DFT results

dissociative electron attachment to gas-phase TaO producing Ta⁻ and O / PBE0-D3(BJ)//ωB97X-D3(BJ) (remark: not checked against measurements; includes a large, rough spin-orbit shift; an atom's spin-orbit lowering may be too small) / 0 K thermochemical threshold energy 7.62 eV
gas-phase dissociative ionization e⁻ + Nb(NtBu)Br2 → NbBr2 + NtBu⁺ (rearranged) + 2 e⁻ / PBE0-D3(BJ)//ωB97X-D3(BJ) (remark: not checked against measurements) / 0 K thermochemical threshold energy 11.17 eV